First-principles data

The Mg_Al defect in wurtzite aluminium nitride in P6₃mc (charge -1, no free-carrier scattering, 1e20 defects/cm³) was studied in HSE06 (partly with r²SCAN force constants) + T-matrix and Boltzmann transport (remark: the same calculation in r2SCAN missed its lab check on dopants that give free carriers; the defect's scattering is probably a little low), where its mean phonon-defect scattering rate (2 THz) equals 0.079 ns⁻¹, its mean phonon-defect scattering rate (3 THz) equals 0.41 ns⁻¹, its mean phonon-defect scattering rate (4 THz) equals 1.4 ns⁻¹, its mean phonon-defect scattering rate (6 THz) equals 14 ns⁻¹, its mean phonon-defect scattering rate (8 THz) equals 41 ns⁻¹ and its mean phonon-defect scattering rate (12 THz) equals 25 ns⁻¹.
The La_C defect in 3C-carborundum (charge +3, La relaxed off the site, no free-carrier scattering, 1e20 defects/cm³) was studied in HSE06 (partly with r²SCAN force constants) + T-matrix and Boltzmann transport (remark: the same calculation in r2SCAN missed its lab check on dopants that give free carriers; the defect's scattering is probably a little low; from a small supercell, whose images affect the defect strongly), where its mean phonon-defect scattering rate (2 THz) equals 5.1 ns⁻¹, its mean phonon-defect scattering rate (3 THz) equals 680 ns⁻¹, its mean phonon-defect scattering rate (4 THz) equals 320 ns⁻¹, its mean phonon-defect scattering rate (6 THz) equals 120 ns⁻¹, its mean phonon-defect scattering rate (8 THz) equals 220 ns⁻¹ and its mean phonon-defect scattering rate (12 THz) equals 210 ns⁻¹.